Calculated properties

## oxygen vacancy in 3:1:2 amorphous In-Ga-Zn oxide (In:Ga:Zn cation ratio), 168-atom sample no. 6
HSE06 (relaxed in HSE06) + transition-state theory with r2SCAN prefactors results
remark: a learned potential made the glass; not checked against measurements; corrected for the glass's own relaxation; a lower path may be missing
log10 of the diffusion pre-exponential factor D_0 in cm²/s, charge state +2, 100 to 400 °C: -0.4

## H interstitial in low-density amorphous InGaZnO4 (4.75 g/cm³), 168-atom sample no. 8
r2SCAN + transition-state theory results
remark: a learned potential made the glass; the activation energy is too high, to judge by measurements
log10 of the diffusion pre-exponential factor D_0 in cm²/s, charge state +1, 100 to 400 °C: -1.6

## H_i in a-In-Ga-O (In:Ga = 1:2), 180-atom sample no. 5
HSE06 (relaxed in HSE06) + transition-state theory with r2SCAN prefactors results
remark: a learned potential made the glass; the activation energy is too high, to judge by measurements
log10 of the diffusion pre-exponential factor D_0 in cm²/s, charge state +1, 100 to 400 °C: -0.4

## O vacancy in amorphous In–Zn–O with a cation ratio In:Zn of 1:1, 162-atom sample no. 4
DD-PBE0 + transition-state theory with r2SCAN prefactors results
remark: a learned potential made the glass; not checked against measurements
log10 of the diffusion pre-exponential factor D_0 in cm²/s, charge state +2, 100 to 400 °C: -1.8

## interstitial H in amorphous Ga-Zn oxide (Ga:Zn = 1:5), 150-atom sample no. 5
HISS + transition-state theory with r2SCAN prefactors results
remark: a learned potential made the glass; the activation energy is too high, to judge by measurements
log10 of the diffusion pre-exponential factor D_0 in cm²/s, charge state +1, 100 to 400 °C: -0.3

## O vacancy in amorphous In–Ga–O with a cation ratio In:Ga of 1:1, 180-atom sample no. 8
HSE06 (relaxed in HSE06) + transition-state theory with r2SCAN prefactors results
remark: a learned potential made the glass; not checked against measurements
log10 of the diffusion pre-exponential factor D_0 in cm²/s, charge state +2, 100 to 400 °C: -1.1